Calculated properties

When H interstitial near the o-HfO2(100)/a-SiO2 interface (4.0 Å deep on the o-HfO2 side of interface 2, +1 charge state bonded to 1 O, -2 charge state bonded to 3 Hf) is calculated with hybrid DFT (HSE06) (remark: one site in one model; its depth differs with its charge; this method missed its lab check), the isotropic Hf-177 hyperfine coupling of the atom with the most spin (charge state -2) is 1.2 MHz.